compound & space group & system & functional & remark & surface energy per unit area [J m-2] \\
\hline
TaRu2In & Fm-3m & (110) surface, 4.5 Å film & WC & doubtful: it includes the strain energy of another functional's geometry & 2.19 \\
(11-20)-oriented MgHf4InN2 surface & P-6m2, No. 187 & 6.4-Å-thick slab & r²SCAN & - & 1.83 \\
(11-20)-oriented epsilon-tungsten semicarbide surface & - & 7.8-Å-thick slab & HSEsol & doubtful: it includes the strain energy of another functional's geometry & 3.86 \\
foordite (tin niobate) & - & (001) face, 5.6-Å-thick slab & r2SCAN+D3(BJ) & doubtful: it includes the strain energy of another functional's geometry & 0.65 \\